First-principles data

compound & space group & case & theory & remark & result \\
\hline
monoclinic InAl7N8 & Cm & Mg atom occupying an In lattice site (Mg_In), alloy with an ordered atomic arrangement & DD-RSH-CAM & - & d_min(Mg–N), q = +1 1.97 Å; off-center distance of the Mg dopant, charge state +1 0.04 Å \\
transition state for protolytic elimination of HBr from WBr5 + CH3CH(CH3)OH to form W(CH3CH(CH3)O)Br4 in the gas phase & - & doublet pathway & ωB97X-D3(BJ) & - & r_W–Br (breaking bond) 2.76 Å; Mayer bond order (MBO) of the W–Br bond being broken 0.51; r_H–O (breaking bond) 1.38 Å; Mayer bond order (MBO) of the H–O bond being broken 0.22; distance between the W and O atoms of the bond being made 1.93 Å; Mayer bond index for the forming W-O bond 0.90 \\
gas-phase dissociative electron attachment e⁻ + WCl5(OSiMe3) → WCl5⁻ + OSiMe3 & - & - & B2GP-PLYP-D3(BJ)//ωB97X-D3(BJ) & not checked against measurements & 0 K thermochemical threshold energy 0.65 eV \\
amorphous GaZnO_x (Ga/Zn = 1/1) & - & O atom (bonded to 1 Ga and 3 Zn; 2.87 Å from the defect) at an O vacancy holding one H (charge -1; as H on metal; the missing O was bonded to 2 Ga and 1 Zn; nearest metals Ga at 1.4 Å, Ga at 2.0 Å, Zn at 2.0 Å, Ga at 3.3 Å and Ga at 3.5 Å) & LAK on r2SCAN geometries & such values missed their lab check; a learned potential made the glass; metals trap two of the electrons; includes a lasting rearrangement of the glass & C_Q(¹⁷O) -3.49 MHz \\